First-principles data

When the band of the antisymmetric Si-Cl stretch of Cl bonded to Si (mixed with the motion of the slab's own bonds; the higher in wavenumber of 2 such; one mode per cell) at the reacting site after the step O-H* + SiCl4 → O-SiCl3* + HCl on amorphous SiO2 with a surface OH density of 4.1 nm⁻² (supercell cross-section 1.5 nm²) is calculated with rev-vdW-DF2 (remark: such values missed their lab check in r2SCAN+rVV10; one small patch, and a learned potential made the glass; the product may have lower forms; less sure, as it couples to atoms that were held), the band position (harmonic approximation) is 611 1/cm.
We ran r2SCAN+rVV10 on Mg and Sn co-doped wurtzite GaN (8.33% and 8.33% of cation sites, respectively) (stress-free, Ga40Mg4Sn4N48 SQS supercell, one configuration, monodomain) (remark: not checked against measurements) and found that its e33 is 0.98 C m⁻², its e31 is -0.49 C m⁻², its e15 is -0.34 C m⁻² and its e31,f piezoelectric coefficient of a substrate-clamped film is -0.76 C m⁻².